Simulation summary

Compound & Case & Theory & Remark & Result \\
\hline
reaction Ru(CH3)Cp(CO)* → Ru(CH3)(CO)* + (Cp)* on Ru(0001) & - & RPBE//rev-vdW-DF2 & DFT didn't follow the whole path & reaction barrier measured from the adsorbed reactant 0.73 eV \\
dissociation of adsorbed Al(N(CH3)2)3F into adsorbed Al(N(CH3)2)3 and F on Al-terminated Al3Ta(110) & - & RPBE//rev-vdW-DF2 & - & reaction barrier measured from the adsorbed reactant 0.42 eV \\
the reaction IrF* → Ir* + F* on Ir(111) & - & r2SCAN+rVV10//rev-vdW-DF2 & the same calculation in rev-vdW-DF2 missed its lab check; the top lies below the separated reactants or products & reaction barrier measured from the adsorbed reactant 1.42 eV \\
the reaction CH3CH2OH* → CH3CH2O* + H* on Rh(111) precovered with 6.0 Cl per nm² & 1.01 nm² cell & RPBE//rev-vdW-DF2 & - & reaction barrier measured from the adsorbed reactant 1.20 eV; reverse activation barrier from the separately adsorbed products 0.47 eV; transition-state energy relative to that on the clean surface, both referenced to the gas phase 0.20 eV \\
the reaction cyclo[CH2CH2CHCHCH]* → CpH* + H* on N/Ti-terminated TiN(100) & - & rev-vdW-DF2 & this method missed its lab check & reaction barrier measured from the adsorbed reactant 1.19 eV \\
HI_ads → H_ads + I_ads on the (111) surface of copper & - & rev-vdW-DF2 & this method missed its lab check; the path may rise further; only an estimate, as no saddle converged & reaction barrier measured from the adsorbed reactant 0.01 eV; transition-state energy referenced to the vapour-phase reactant -0.32 eV \\
dissociation of adsorbed H2 into 2 H adatoms on Mo(110) with CH2CHCH2 preadsorbed at 2.7 nm⁻² & A = 1.12 nm² & r2SCAN+rVV10//rev-vdW-DF2 & the same calculation in rev-vdW-DF2 missed its lab check on clean surfaces' barriers & reaction barrier measured from the adsorbed reactant 0.00 eV; reverse activation barrier from the separately adsorbed products 1.12 eV; transition-state energy referenced to the vapour-phase reactant -0.53 eV; transition-state energy relative to that on the clean surface, both referenced to the gas phase -0.08 eV \\
bond scission step MoNCl2* → MoCl2* + N* on the Mo/N-terminated (001) facet of β-Mo2N & - & RPBE//rev-vdW-DF2 & the saddle has no imaginary mode on a rigid slab; an earlier saddle may be higher & reaction barrier measured from the adsorbed reactant 1.40 eV \\
the reaction SiCl2F* → SiClF* + Cl* on Si-terminated CoSi2(111) & - & optB88-vdW//rev-vdW-DF2 & the same calculation in rev-vdW-DF2 missed its lab check & reaction barrier measured from the adsorbed reactant 0.38 eV \\
the reaction CH3N(C)CH2* → CH3N(C)CH* + H* on Ni(111) & - & rev-vdW-DF2 & this method missed its lab check & reaction barrier measured from the adsorbed reactant 0.71 eV \\
the reaction Ta(HF)N* → TaN* + HF* on N-terminated ε-TaN(10-11) & - & optB88-vdW//rev-vdW-DF2 & the same calculation in rev-vdW-DF2 missed its lab check; a reactant or product has no intact minimum & reaction barrier measured from the adsorbed reactant 0.32 eV \\
Cl atom transfer from adsorbed SiCl3CH2CHCH2 to the Si-terminated NiSi2(111) surface, leaving SiCl2CH2CHCH2* & - & optB88-vdW//rev-vdW-DF2 & the same calculation in rev-vdW-DF2 missed its lab check & reaction barrier measured from the adsorbed reactant 1.00 eV; transition-state energy referenced to the vapour-phase reactant -0.26 eV \\